{"compound": "amorphous InGaZnO4", "system": "O atom (bonded to 2 In and 1 Ga; 3.40 Å from the defect) at an O vacancy holding one H (charge +1; as H on metal; the missing O was bonded to 1 In and 2 Ga; nearest metals Ga at 1.9 Å, Ga at 2.1 Å, In at 2.3 Å, Zn at 2.8 Å and Zn at 3.1 Å)", "method": "r2SCAN", "remark": "such values missed their lab check; a learned potential made the glass; includes a lasting rearrangement of the glass", "¹⁷O NMR quadrupolar coupling parameter C_Q [MHz]": 4.35, "quadrupolar asymmetry": 0.57}